Calculated properties

Li3AsSe4 [I-42m]; r2SCAN; ρ_calc 3.57 g/cm^3; E_coh per atom 3.05 eV atom⁻¹
NaPb2PdF11 [C2/m]; r2SCAN; ρ_calc 5.29 g/cm^3; energy relative to competing phases 67 meV/atom; E_coh per atom 3.44 eV atom⁻¹
ZnBe3ReN5 [Cc]; r2SCAN; ρ_calc 6.22 g/cm^3; E_coh per atom 5.06 eV atom⁻¹
BaPdCl4 [Pbcn]; r²SCAN+rVV10; ρ_calc 4.02 g/cm^3; energy relative to competing phases 16 meV/atom; E_coh per atom 3.84 eV atom⁻¹
chalcopyrite CuInTe2; PBE; ρ_calc 5.75 g/cm^3; energy relative to competing phases -40 meV/atom; E_coh per atom 2.94 eV atom⁻¹; DOS at the Fermi level 0.00 per eV per atom [observed: density = 6.02 g/cm³ (chalcopyrite), cohesive energy = 2.78 eV per atom (mass spectrometry)]
CsCrCl3 [Pm-3m]; r2SCAN; ρ_calc 3.77 g/cm^3; energy relative to competing phases 13 meV/atom; E_coh per atom 3.42 eV atom⁻¹; DOS at the Fermi level 0.18 per eV per atom
Cu2CrSe4 [P-42m]; r²SCAN+rVV10; ρ_calc 5.27 g/cm^3; energy relative to competing phases 144 meV/atom; E_coh per atom 3.55 eV atom⁻¹
Li2Ca3 [I4/mmm]; r2SCAN; ρ_calc 1.28 g/cm^3; E_coh per atom 1.80 eV atom⁻¹; DOS at the Fermi level 0.63 per eV per atom
cubic perovskite KZnF3 [Pm-3m]; PBE; ρ_calc 3.81 g/cm^3; energy relative to competing phases -20 meV/atom; E_coh per atom 3.63 eV atom⁻¹ [observed: density = 4.02 g/cm³ (perovskite)]
U2Si [I4/mcm]; r2SCAN; ρ_calc 13.34 g/cm^3; E_coh per atom 5.34 eV atom⁻¹; DOS at the Fermi level 1.58 per eV per atom
CeCo2Zn [Fm-3m]; PBE; ρ_calc 8.73 g/cm^3; energy relative to competing phases 149 meV/atom; E_coh per atom 3.96 eV atom⁻¹; DOS at the Fermi level 0.88 per eV per atom
GdNiPb [Pnma]; r2SCAN; ρ_calc 10.89 g/cm^3; energy relative to competing phases 8 meV/atom; E_coh per atom 4.29 eV atom⁻¹; DOS at the Fermi level 0.56 per eV per atom